Simulation summary

| Compound | Space group | Case | Functional | Computed band gap E_g [eV] |
|---|---|---|---|---|
| Mg2Zn3S4Te | R3m | +1.5% biaxial strain in (0001), no Poisson relaxation | GW (G0W0 from r2SCAN) | 1.72 |
| InAl2Ga3N6 | P1 | - | r2SCAN meta-GGA | 2.56 |